Computed values

Ir₂InPb (P4/mmm), using the Ir₂InGa cell parameters / AM05 (remark: doubtful) / mean Fermi velocity ⟨v_F⟩: 7.556 10⁵ m/s